Simulation summary

In experiments on HfO2 (phase not stated), the cohesive energy is 7.815 eV per atom (heats of formation).
Q: What does r2SCAN give for HfO2 (Pbca)?
A: The binding energy per atom relative to free atoms (SOC included) is 7.69 eV/atom.

Q: What does r2SCAN give for orthorhombic LiO4PtRh (Imma)?
A: The binding energy per atom relative to free atoms (SOC included) is 4.49 eV/atom.

Q: What does r2SCAN give for tetragonal O2PtRb2 (I4/mmm)?
A: The binding energy per atom relative to free atoms (SOC included) is 3.62 eV/atom.

Task: estimate the r2SCAN result for cubic AlNb6Pt (Pm-3).
Answer: binding energy per atom relative to free atoms (SOC included) 6.22 eV/atom

Task: estimate the r2SCAN result for rhombohedral F6HfMg (R-3).
Answer: binding energy per atom relative to free atoms (SOC included) 5.62 eV/atom

Task: estimate the r2SCAN result for orthorhombic IrKN2Na2 (Pnnm).
Answer: binding energy per atom relative to free atoms (SOC included) 3.33 eV/atom

Q: What does r²SCAN+rVV10 give for PtO2 (R-3m)?
A: The binding energy per atom relative to free atoms (SOC included) is 4.38 eV/atom.

Q: What does r2SCAN give for Heusler AlHfRh2?
A: The binding energy per atom relative to free atoms (SOC included) is 6.11 eV/atom.

Q: What does r2SCAN give for trigonal CrKO6Os (P312)?
A: The binding energy per atom relative to free atoms (SOC included) is 4.83 eV/atom.

Task: estimate the r2SCAN result for monoclinic LaNO5Ta2 (Pc).
Answer: binding energy per atom relative to free atoms (SOC included) 7.25 eV/atom

Task: estimate the r2SCAN result for NbWNi14 (P4/mmm).
Answer: binding energy per atom relative to free atoms (SOC included) 4.92 eV/atom

Task: estimate the r2SCAN result for cubic H6IrKRb2 (Fm-3m).
Answer: binding energy per atom relative to free atoms (SOC included) 2.73 eV/atom

Q: What does r2SCAN give for rhombohedral F6RbTa (R-3)?
A: The binding energy per atom relative to free atoms (SOC included) is 5.21 eV/atom.

Task: estimate the r²SCAN+rVV10 result for Pt(NH3)4Cl2·4NH3 (P21/c).
Answer: binding energy per atom relative to free atoms (SOC included) 3.40 eV/atom

Measurements on S2W (P63/mmc) find a cohesive energy of 5.78 eV per atom.
Q: What does r²SCAN+rVV10 give for hexagonal S2W (P-6m2)?
A: The binding energy per atom relative to free atoms (SOC included) is 5.58 eV/atom.

Q: What does r2SCAN give for monoclinic CuLa2O6Pt (C2/m)?
A: The binding energy per atom relative to free atoms (SOC included) is 5.64 eV/atom.